Computed values

Within r²SCAN, cubic perovskite CaRbH₃ is found to have a mean on site force constant (Rb) of 25 N/m, a mean on site force constant (Ca) of 103 N/m and a mean on site force constant (H) of 38 N/m.
Ga₄SrO₇ (space group #31) was studied in r²SCAN, where its elastic constant (C44) equals 25.6 GPa, its elastic constant (C55) equals 30.1 GPa and its elastic constant (C66) equals 15.1 GPa.
When PtSi (Pnma) is measured, the resistivity is 28 μΩ cm and the resistivity is 30 μΩ cm. PtSi (space group #140) was studied in r²SCAN, where its resistivity at 300 K (a) equals 30 μΩ cm and its resistivity at 300 K (c) equals 12 μΩ cm.
Within r²SCAN, Al₄BaO₇ (space group #62) is found to have a rms displacement along one axis at 298 K (Ba) of 0.126 Å, a rms displacement along one axis at 298 K (Al) of 0.076 Å and a rms displacement along one axis at 298 K (O) of 0.101 Å.